r2SCAN predicts that PtAu$_2$Sn$_8$ (space group No. 12) has a principal EFG component V$_{zz}$ at the Pt site of 16.5 ×10²¹ V/m², an asymmetry parameter of the electric field gradient at Pt of 0.04, a principal EFG component V$_{zz}$ at the Au site of 12.7 ×10²¹ V/m², an asymmetry parameter of the electric field gradient at Au of 0.45, a magnitude of e²qQ/h at the Au site of 167 MHz and a highest NQR transition frequency for Au of 86.5 MHz.

r2SCAN with HSE06 band edges gives Mn incorporated on the Al sublattice (Mn$_\text{Al}$) in corundum (aluminum(III) oxide) (in the growth environment that most promotes this defect) (remark: further charges may be stable) an energy of formation for net charge 0 with the electron chemical potential at the VBM of 0.70 eV.

r2SCAN predicts that Ta$_2$Mn$_3$Fe (space group No. 194) has an energy above the convex hull of 24 meV/atom.

HSE06 with spin–orbit coupling predicts that In0.125Al0.6875Ga0.1875N/In0.25Al0.75N on GaN(0001) (remark: this method failed a lab check: barrier for holes) has a ΔE$_v$ (In$_{0.125}$Al$_{0.6875}$Ga$_{0.1875}$N relative to In$_{0.25}$Al$_{0.75}$N) of -0.065 eV.